DFT results

HfTi₃Bi [#12] was studied in r²SCAN, where its states at the Fermi level per eV per atom of its element (Hf 5d) equals 0.46, its states at the Fermi level per eV per atom of its element (Ti 3d) equals 0.55, its states at the Fermi level per eV per atom of its element (Bi 6s) equals 0.012 and its states at the Fermi level per eV per atom of its element (Bi 6p) equals 0.10.
Within r2SCAN shifted to the HSE06 gap, NaCuPaS₃ [#63] is found to have a refractive index at long wavelengths of 2.36, an electronic permittivity of 5.56, a refractive index at 589 nm of 2.56, a birefringence at long wavelengths of 0.244, a birefringence at 589 nm of 0.361 and an onset of direct absorption at 1 per μm of 2.14 eV.
Within r²SCAN, HoCr₄Al₈ [#139] is found to have a net moment without 4f moments of 0.00 μB per formula unit.
Within r²SCAN, TbPdGe₂ [#71] is found to have a nearest neighbours (Ge–Ge) of 2.42 Å, a nearest neighbours (Pd–Ge) of 2.47 Å, a nearest neighbours (Tb–Ge) of 3.00 Å and a nearest neighbours (Tb–Pd) of 3.19 Å.